With DFT (PBEsol), we obtain for Rh$_3$Co$_{13}$ (Cmm2) a net moment of 1.4 μB per atom.
With SCAN+rVV10, we obtain for CoCu$_3$Ni$_4$ (P4/mmm) a net moment of 0.5 μB per atom.